transition-state theory on rev-vdW-DF2//r2SCAN+rVV10 (no better than guessing on published processes) predicts that the initial uptake of bis(cyclopentadienyl)ruthenium with no inhibitor on Cu with native oxide, represented by Cu<sub>2</sub>O(100) bearing 5.6 bridging OH/nm², compared to a-SiO<sub>2</sub> bearing 4.1 OH/nm² (p<sub>precursor</sub> = 10 Pa) (remark: this method missed its lab check on sticking probabilities; first steps on ideal surfaces, not a film's selectivity; one patch of a glass that a learned potential made; the slab has a lower form; this approach missed its lab check on selectivity; uptake on oxidised Cu is rough) has a decades of uptake selectivity, oxidised Cu over SiO<sub>2</sub>, at 150 °C of 5.3, a decades of uptake selectivity, oxidised Cu over SiO<sub>2</sub>, at 250 °C of 3.5 and a decades of uptake selectivity, oxidised Cu over SiO<sub>2</sub>, at 350 °C of 2.3.